Simulation summary

TlF (P42/m)
functional: HSE06
calculated least direct gap: 2.97 eV

Ba$_5$CaC$_{12}$O$_{12}$N$_{12}$ (R$\bar{3}$)
functional: HSE06
calculated least direct gap: 5.99 eV